LC-ωPBE-D3(BJ)/SMD//B3LYP-D4 predicts that the Si–O bond-breaking step in the wet etching of SiO2 (modeled by the Si(OH)2F-OSiH3 cluster) by aqueous HF with HCl (3 additional explicit water molecules, 1 M preassociated etchant, associative pathway) (remark: this method missed its lab check) has a Gibbs energy of the reactant complex relative to the separated reactants (25 °C) of 16.1 kJ/mol, a Gibbs energy of the first transition state relative to the separated reactants (Si-F forms and H transfer, 25 °C) of 50.6 kJ/mol, a Gibbs energy of the first intermediate relative to the separated reactants (adduct, 25 °C) of 28.5 kJ/mol, a Gibbs energy of the second transition state relative to the separated reactants (H transfer, 25 °C) of 34.7 kJ/mol, a Gibbs energy of the second intermediate relative to the separated reactants (adduct, 25 °C) of 36.5 kJ/mol and a Gibbs energy of the product complex relative to the separated reactants (25 °C) of 11.5 kJ/mol.
rev-vdW-DF2 gives surface decomposition of CH3C(CH2)CH2* to CH3C(CH)CH2* + H* on the Al termination of Al3Ta(110) (remark: this method missed its lab check) an activation barrier from the adsorbed reactant of 1.43 eV.
rev-vdW-DF2 predicts that CH2CH adsorbed on Mo(110) precovered with 8.0 O per nm² (1.12 nm² cell) (remark: this method missed its lab check on clean surfaces; the layer rearranges into a higher form than its reference, and a lower one may exist; an adsorbed state may be short-lived) has a change in adsorption energy from the clean surface (positive if weaker) of 0.84 eV.
r2SCAN with HSE06 band edges gives Mn on Zn's site in wurtzite ZnO (P63mc) (remark: less sure for a partly filled d or f shell; the host's gap may be too narrow; this method missed its lab check) a transition level above valence band (+2/+1) of 0.65 eV, a transition level below conduction band (+2/+1) of 1.89 eV, a transition level above valence band (+1/0) of 1.41 eV and a transition level below conduction band (+1/0) of 1.13 eV.
DFT-r2SCAN gives an O atom (bonded to 1 In and 3 Ga; 3.16 Å from the defect) at an O vacancy holding two H (charge 0; as two H on metals; the missing O was bonded to 2 In, 1 Ga and 1 Zn; nearest metals In at 2.1 Å, Zn at 2.2 Å, Ga at 2.3 Å, In at 2.6 Å and Zn at 3.0 Å) in InGaZnO4 in the amorphous state (remark: such values missed their lab check; a learned potential made the glass) a quadrupole coupling C_Q of ¹⁷O of -2.85 MHz and a field-gradient asymmetry η of 0.79.
DFT-r2SCAN gives an O atom (bonded to 3 In; 2.68 Å from the defect) at interstitial H (charge -1; as H on metal; nearest metals In at 1.8 Å, In at 1.8 Å, In at 3.2 Å, In at 3.3 Å and In at 3.5 Å) in a-In–Ga–Zn–O with cation ratio In:Ga:Zn = 10:1:1 (remark: such values missed their lab check; a learned potential made the glass; usually not the lowest form at this charge; includes a lasting rearrangement of the glass) a quadrupole coupling C_Q of ¹⁷O of 3.16 MHz and a field-gradient asymmetry η of 0.16.
r2SCAN+rVV10 predicts that the reaction SiHCl3(g) → SiHCl2* + Cl* (dissociative adsorption) at two bonded surface atoms (bare Ge and bare Ge) on Si(110) surface with its remaining dangling bonds terminated by H (surface supercell of 1.25 nm²) (remark: not checked against measurements) has an adsorption energy before reaction (negative if bound) of -0.37 eV and a reaction energy (from the separated reactants to the product) of -1.63 eV.
RPBE on rescaled rev-vdW-DF2 geometries gives Si-terminated TaSi2(10-12) with one Ta atom 4.2 Å below the surface replaced by W (remark: the same calculation in rev-vdW-DF2 missed its lab check on pure metals) a substitution energy (W taken from solid W, Ta returned to solid Ta) of 0.58 eV.
DFT-r2SCAN predicts that heavily doped GaAs (F-43m) with 1.56% substitution of As by Si ([Si] = 3.4×10²⁰ cm⁻³) (neutral dopants on a regular lattice, r2SCAN cell of the dopant-free crystal, SOC off) (remark: not checked against measurements) has a band velocity relative to the undoped band's (corrected for the array's band folding, at the Fermi surface) of 0.98, a spectral weight kept by the unfolded band (at the Fermi surface) of 93 %, a share of the band on Si (at the Fermi surface) of 2.9 % and a share of the band on the replaced atom before doping (at the Fermi surface) of 1.1 %.
DFT-HSE06 predicts that interstitial Al in C-type Y2O3 (Δμ_i = 0 for all elements, relative to the elemental phases) (remark: a lower state may be missing; not checked against measurements) has a formation energy with Fermi level in mid gap of -0.79 eV, a most stable charge with Fermi level in mid gap of 3 e, a formation energy with Fermi level at valence band top (charge +3) of -9.27 eV, a formation energy with Fermi level at valence band top (charge +2) of -5.00 eV, a formation energy with Fermi level at valence band top (charge +1) of -0.25 eV and a formation energy with Fermi level at valence band top (charge 0) of 4.53 eV.
B2GP-PLYP-D3(BJ)//ωB97X-D3(BJ) gives the gas-phase dissociative ionization e⁻ + FeCl2(CO)2 → FeCl(CO)2 + Cl⁺ + 2 e⁻ (remark: not checked against measurements; a ground state's spin is unsure; spin-contaminated) a thermochemical threshold energy at 0 K of 16.28 eV.
RPBE predicts that a 2-atom Cu cluster on bare TiC(100) (unreacted with the surface) (remark: the same calculation in r2SCAN+rVV10 missed its lab check) has an energy of the heaped or upright form less the flat-lying form of 0.57 eV.
a mean-field microkinetic model on r2SCAN+rVV10//rev-vdW-DF2 (worse than guessing on published processes) predicts that thermal ALD of WSi2 on Si-terminated tetragonal WSi2(112) from WCl6, then Si2H6 (doses: 10 Pa for 2 s then 100 Pa for 10 s, with 5 s purges) (remark: this model missed its lab check; some by-products' volatility is assumed; saturation is unsure, as dense layers rebuild the surface; no growth of WSi2; that may be false, as this functional puts deposition too far uphill; the amount may depend on the film's assumed reach) has a net Si growth per cycle (300 °C) of 0.00 atoms/nm² and a net W growth per cycle (300 °C) of 0.00 atoms/nm².
DFT (LDA) gives rutile TiO2–GeO2 with (100) superlattice ordering (3/3 cation-layer period, stress-free, P2/m symmetry, axes of the parent rutile cell) (remark: the same calculation in PBEsol on the r2SCAN+rVV10 structure missed its lab check) an optical permittivity along a of 5.48, an optical permittivity along b of 5.68 and an optical permittivity along c of 6.76.
r2SCAN-D4//ωB97X-D3(BJ) gives the GaH(PH3)⁻ + H dissociation channel of electron attachment to an isolated GaH2(PH3) molecule (remark: not checked against measurements) a thermochemical threshold energy at 0 K of 1.70 eV.
HISS predicts that Ga-site Pt in GaAs (N↑ − N↓ equivalent to 0 μB at q = -1 and 1 μB at q = -2) (remark: the spin is unsure; a lower electronic state was found; other motions may carry the capture; the carrier changes its orbital on the way; such barriers missed their lab check, and real ones can be far lower) has a Marcus capture barrier (hole capture at charge -2) of 1.13 eV.